First-principles data

| Formula | Space group | Case | Theory | Mean atomic volume [A^3/atom] |
|---|---|---|---|---|
| lead sulfide PbS3 | P21/m | external pressure of 1.5 GPa | r2SCAN+rVV10 | 23.8 |
| intermetallic Cu5Ni3 | Cmmm | - | EAM (force field) | 11.5 |
| hafnium tungsten selenide HfW2Se8 | P-3m1 | - | PET-OMAD-S+D3(BJ) (machine-learned potential) | 26.1 |
| lead cadmium mercury selenide Pb2CdHgSe4 | I-42m | - | PET-OMAD-S (machine-learned potential) | 33.3 |
| AuAg6 | R-3m | at 10 GPa | PET-OMat-S (machine-learned potential) | 16.5 |
| AlGaSSe2 | Pmm2 | - | r²SCAN | 27.4 |
| intermetallic V3Mo2Cr4 | P-3m1 | - | r²SCAN | 12.9 |
| Ti6AlPb | P-6m2 | - | PBEsol | 17.1 |